Calculated properties

amorphous SiO2 surface bearing 4.1 OH groups per nm², reaction O-H* + Ru(acac)3 → O-Ru(acac)2* + Hacac (Ru(acac)3 = tris(acetylacetonato)ruthenium) at a full inhibitor layer of acetic acid (bound by AcOH + OH* → C2H3O2* + H2O; 3.4 per nm²), less one molecule per cell,, slab cell with a surface area of 1.45 nm² by r2SCAN+rVV10 (remark: not checked against measurements; one patch of a glass that a learned potential made; the slab has a lower form; the top may be a constrained point on the way into the layer) → apparent activation energy relative to the separated reactants 0.49 eV